First-principles data

| formula | symmetry | case | functional | remark | result |
|---|---|---|---|---|---|
| orthorhombic BaIn | Cmmm | - | DFT (r2SCAN) | - | free-carrier plasma energy without interband screening 3.61 eV; unscreened plasma energy (minimum over polarisation directions) 2.16 eV; lowest volume plasmon energy Ep 9.57 eV; −ε1/ε2 at 633 nm 0.26; opaque-surface solar absorptance α_sol 43 %; visible light transmission (VLT) through a 10 nm film 33 % |
| rutile molybdenum dioxide | - | - | r2SCAN+U | - | incompressibility 245 GPa |
| monoclinic Cd2VO3(PO4) | Cm | - | hybrid DFT (HSE06) | - | calculated minimum vertical gap between the valence and conduction bands 4.56 eV; calculated band-gap energy (incl. SOC) 4.41 eV |
| monoclinic C13H14O7 | C2/c | - | r2SCAN+rVV10 | - | average QTAIM atomic volume of C 9.6 Å³; average QTAIM atomic volume of H 3.5 Å³; average QTAIM atomic volume of O 16.5 Å³ |
| orthorhombic ScCuIn2 | Cmcm | - | DFT (r2SCAN) | - | dNN(Cu–In) 2.66 Å; dNN(Sc–Cu) 2.92 Å |
| monoclinic Li3Bi2NpSe6 | C2/m | - | DFT (r2SCAN) | - | E_f -1.13 eV atom⁻¹ |
| Ag6ZnGa5 | C2/m | - | DFT (r2SCAN) | - | E_f 0.04 eV atom⁻¹ |
| CrPd5 | P-62m | - | DFT (r2SCAN) | - | second-order elastic constant C11 239 GPa; second-order elastic constant C12 166 GPa; second-order elastic constant C13 114 GPa; second-order elastic constant C33 267 GPa; second-order elastic constant C44 27.0 GPa |
| hexagonal Ta4CP2 | P-62m | - | DFT (r2SCAN) | - | plasma energy 3.15 eV; rms band velocity at the Fermi level 3.34 ×10⁵ m/s; resistivity–mean free path product (ρλ) 18.2 ×10⁻¹⁶ Ω m²; smallest principal plasma frequency 2.86 eV; maximum Drude plasma frequency 3.64 eV; ρλ product along the best axis 13.1 ×10⁻¹⁶ Ω m² |
| rhombohedral Ca2LaRh9 | R-3m | - | DFT (r2SCAN) | - | real dielectric function ε1(633 nm) -13; imaginary permittivity ε″ at 633 nm 28 |
| monoclinic BaTeSe3 | P21/c | - | r2SCAN+rVV10 | metallic, and in good metals electrons carry most of the heat | B/G 2.06; longitudinal sound velocity vL 3.02 km/s; sound velocity vT (shear mode) 1.64 km/s; vm 1.83 km/s; Debye temperature θD 175 K; minimum phonon thermal conductivity 0.36 W m-1 K-1 |
| Cu2MnSnSeS3 | Cm | - | r2SCAN shifted to the HSE06 gap | - | calculated excess of the optical onset over the energy gap 0.04 eV; direct absorption onset at α = 10 μm⁻¹ 2.17 eV; direct optical absorption coefficient α at λ = 589 nm 8.6 per μm; photovoltaic efficiency limit of a 0.5 μm film from direct optical transitions 32.0 % |
| orthorhombic Y4NiCu3 | Pmm2 | - | DFT (r2SCAN) | - | ρλ figure of merit along the worst transport axis 28.2 ×10⁻¹⁶ Ω m² |
| monoclinic C16H6Cl2N4 | P21/c | - | hybrid DFT (HSE06) | - | calculated band gap Eg 2.17 eV |
| monoclinic BaMg9Au3 | C2/m | - | DFT (r2SCAN) | - | ρλ figure of merit along the worst transport axis 20.8 ×10⁻¹⁶ Ω m² |
| MgAlO(PO4) | P21/c | - | DFT (r2SCAN) | - | second-order elastic constant C46 8.3 GPa |
| monoclinic Mg3Zn3Ga | C2/m | - | DFT (r2SCAN) | - | plasma energy 5.95 eV; rms band velocity at the Fermi level 8.83 ×10⁵ m/s; resistivity–mean free path product (ρλ) 13.9 ×10⁻¹⁶ Ω m²; smallest principal plasma frequency 4.64 eV; maximum Drude plasma frequency 7.31 eV; ρλ product along the best axis 10.4 ×10⁻¹⁶ Ω m² |
| monoclinic Li3Nd2YSe6 | C2/m | - | r2SCAN shifted to the HSE06 gap | - | static refractive index n(0) 2.48; high-frequency dielectric constant 6.15; index of refraction at 589 nm 2.67; Δn (long-wavelength limit) 0.105; optical birefringence at 589 nm 0.140; direct absorption onset at α = 1 μm⁻¹ 3.24 eV |
| tetragonal Sc3Cu2Ga | P4/mmm | - | DFT (r2SCAN) | - | absorption cross section per unit volume of a small sphere in water from 400 to 700 nm 19 μm²/μm³; absorption cross section per unit volume of a small sphere in water from 700 to 1350 nm 7.8 μm²/μm³ |
| monoclinic CsHgBr2F | P21/m | - | r2SCAN+rVV10 | - | average electron effective mass 0.48 m₀ |
| TiPd5Al | P4/mmm | - | DFT (r2SCAN) | - | main component Vzz of the EFG tensor at Ti -1.19 ×10²¹ V/m²; EFG asymmetry (Ti) 0.00; Ti quadrupolar coupling constant CQ (absolute value) 7.08 MHz; maximum titanium nuclear quadrupole resonance (NQR) frequency 1.52 MHz; main component Vzz of the EFG tensor at Al -0.41 ×10²¹ V/m²; EFG asymmetry (Al) 0.00 |
| tetragonal GdScSb | P4/nmm | 121Sb Mössbauer parameters | r2SCAN+rVV10 | - | antimony isomer shift referenced to InSb 1.96 mm/s; EFG asymmetry (Sb) 0.00 |
| rhombohedral Ge3H | R-3m | - | r2SCAN + spin-orbit coupling | - | spin-orbit-induced spin splitting in the valence band 0.00 meV; coefficient α of the SOC-induced valence-band spin splitting 0.00 eV Å; conduction-band spin splitting 0.00 meV; linear spin-splitting coefficient of the conduction band 0.00 eV Å |
| Bi3SnO7 | C2221 | - | DFT (r2SCAN) | - | net magnetic moment μ 0.00 μ_B/atom |
| cubic NbMoFe4 | F-43m | - | r2SCAN + spin-orbit coupling | - | spin magnetization 1.43 T |
| AsOCl | P21/c | - | r2SCAN+rVV10 shifted to the HSE06 gap | - | 589 nm refractive index along an indicatrix axis inclined at 15° to a 1.82; refractive index for 589 nm light polarised parallel to the b-axis 1.89; principal index of refraction at λ = 589 nm with vibration direction 14° from c 2.32 |
| tetragonal CrCoAl5 | P4/mmm | - | DFT (r2SCAN) | - | average interband dielectric loss factor ε″ over the 800–2500 nm band 24 |
| weberite-type Na2Te2O7 | - | - | DFT (r2SCAN) | - | electron mass parallel to the b-axis 0.40 m₀; electron effective mass me* along the a direction 0.48 m₀; electron mass parallel to the c-axis 0.50 m₀ |
| barite-type europium(II) sulfate | - | - | DFT (r2SCAN) | - | main component Vzz of the EFG tensor at Eu 9.56 ×10²¹ V/m²; EFG asymmetry (Eu) 0.80; Eu quadrupolar coupling constant CQ (absolute value) 209 MHz; maximum europium nuclear quadrupole resonance (NQR) frequency 57.1 MHz; main component Vzz of the EFG tensor at S -0.59 ×10²¹ V/m²; EFG asymmetry (S) 0.91 |
| monoclinic SbOSe | C2 | - | r2SCAN+rVV10 shifted to the HSE06 gap | - | 589 nm refractive index along an indicatrix axis inclined at 32° to a 2.97; principal index of refraction at λ = 589 nm with vibration direction 24° from c 3.40; refractive index for 589 nm light polarised parallel to the b-axis 3.48 |
| orthorhombic Ni3Ge | Pmmn | - | DFT (r2SCAN) | - | average volume per atom 11.0 Å3/atom |
| rhombohedral KCd2IO6 | R3 | - | DFT (r2SCAN) | - | main component Vzz of the EFG tensor at K 1.55 ×10²¹ V/m²; EFG asymmetry (K) 0.00; K quadrupolar coupling constant CQ (absolute value) 2.26 MHz; maximum potassium nuclear quadrupole resonance (NQR) frequency 1.13 MHz; main component Vzz of the EFG tensor at I 0.45 ×10²¹ V/m²; EFG asymmetry (I) 0.00 |